[rev-vdW-DF2] SiH2Cl2(a) → SiH2Cl(a) + Cl(a) on Si-terminated NbSi2(10-12) predosed to a coverage of 16.3 F atoms/nm², 1.53 nm² cell (remark: the layer has a lower arrangement that the search missed; the barrier may be far too high, as the path may not begin at the reactant's lowest pose; the surface itself rearranges; counts from the reactant's rearranged layer; the top may be too high, as its layer is in a higher form than the reactant's; may include a further rebuilding of the surface): chlorine-silicon distance in the activated complex (bond being broken) = 2.41 angstrom, abs(ν_imag) at the TS, rigid slab = 216 cm^-1, q_Bader(ads) at the TS = 0.02 e, ΔE_ZPE‡ for the forward reaction = -0.02 eV